Computed values

FeAuF6 (space group R-3, no. 148), -1.6% equibiaxial strain in (10-10); hybrid DFT (HSE06); maximum atom-resolved spin moment: 4.190 Bohr magnetons; elastic strain energy: 1.497 meV per atom; mean in-plane normal stress in the tension-positive convention: -1.051 GPa
Cs3H2Br (space group P-3m1); hybrid DFT (HSE06); computed energy band gap: 3.72 eV
WRhNi4 (space group F-43m, no. 216); DFT (r2SCAN); dimensionless electron–phonon coupling λel-ph: 0.271; electronic mean free path ℓ at 300 K: 3.690 nm
NiCuAl2 (space group R3m); DFT-PBEsol (remark: without LO-TO splitting); highest Γ-point phonon frequency: 359 cm^-1